With r2SCAN, we obtain for a near-interface oxygen vacancy in the Al2O3/As-terminated In0.5Ga0.5As(001) stack (5.2 Å into amorphous Al2O3 from interface 1, the upper As-terminated In0.5Ga0.5As(001) face against Al2O3, site bonded to 3 Al) (remark: one site in one model; one charge is only metastable; the glass itself may hold the carrier; not converged with the cell's size; a lower structure may be missing; the same calculation in HSE06 missed its lab check) a Fermi level position above the In0.5Ga0.5As VBM where the stable charge state changes between +2 and +1 of 0.75 eV and a Fermi level position above the In0.5Ga0.5As VBM where the stable charge state changes between +2 and 0 of 0.69 eV.